Computed values

Q: What does r2SCAN meta-GGA give for a neutral iridium-on-molybdenum antisite in Ti2MoIrSi4 in #6 (32-atom supercell) (remark: doubtful: the average over energy may be far from the value at the Fermi level itself, and can even change the other way)?
A: The density of states within about 0.4 eV of the Fermi level is 0.497 states/eV per atom.